Calculated properties

With r2SCAN+rVV10, we obtain for the band of the symmetric O-C stretch of CH bonded to two O (one mode per cell) at the reacting site after the step O-Ru(C5H5)* + HCOOH → O-Ru(O2CH)* + CpH (earlier: RuCp2 binds at O-H and loses Cp as CpH) on α-cristobalite SiO2(101) with 4.9 single silanols per nm² (1.6 nm² cell) (remark: the product may have lower forms) a mean length of the stretching bonds of 1.269 Å, a Cartesian force constant between the bond's two atoms (along the bond) of 44.0 eV/Å² and a share of the named motion in the band of 79 %.